DFT results

According to HSE12, Pt₃Si (space group Pnma, No. 62) has a density of states within about 0.4 eV of the Fermi level of 0.182 states/eV per atom.
According to r2SCAN0, Ag₂CuPTe₄ (space group I4̄, No. 82) has a theoretical widest gap near the Fermi level of 1.536 eV and a theoretical gap between filled and empty levels of 1.536 eV.
According to DFT (PBEsol), Sr₂Bi₂O₂S₃ (space group C2/m, No. 12) has an energy of formation of -1.59 eV/atom.
According to PBEsol+D3(BJ), a neutral Bi vacancy in In2BiSbTe4 (space group P2/m) (32-atom cell, from the pure elements) (remark: doubtful: it includes the strain energy of another functional's geometry) has a defect formation energy of 1.15 eV.
At the DFT (PBEsol) level, Ra_{Cs} (site 2 of 2) in CsFeF₄ (space group P4/nmm, No. 129) (1 out of 4) (remark: not the ground state; doubtful: the cell's symmetry or starting geometry may have kept it from a lower structure) shows a substitution energy of -3.24 eV.
According to DFT (r2SCAN), the (11-20) surface of ScHf2Zr4 (space group R-3m) (4.8 Å film) has a theoretical band gap of 0.00 eV.
According to r2SCAN+rVV10, the (010) surface of Y3Sc7 (space group C2/m) (4.7 Å film) has a density of states within about 0.2 eV of the Fermi level of 2.760 states/eV per atom.
At the HISS level, the (100) face of SrAs (space group Immm, No. 71) (thickness t = 13.7 Å) shows an ionization energy of 3.18 eV.
At the DFT (r2SCAN) level, Au_{Zn}⁰ (next to 8 Au, 1 Ge and 5 Zn) in Au₅Zn₄Ge (space group P4/mmm, No. 123) (periodic cell with 40 atoms) shows a density of states within about 0.4 eV of the Fermi level of 0.233 states/eV per atom.
According to optB86b-vdW, Fe_{Co} (14-fold site) in Co₅Al₆ (space group C2/m, No. 12) (1 out of 15) (remark: doubtful: it includes the strain energy of another functional's geometry) has a substitution energy of 0.37 eV.
At the hybrid DFT (HSE06) level, the (010) face of BaMgF₄ (space group Cmcm, No. 63) (thickness t = 21.6 Å) shows a mean distance to the nearest neighbour of 2.077 Å, a distance between the film's outermost nuclei of 19.66 Å and a shortest distance between two atoms of 1.922 Å.
At the DFT (LDA) level, Sc₄Co (space group I4/m, No. 87) (remark: without LO-TO splitting) shows a top optical phonon of 250 cm-1.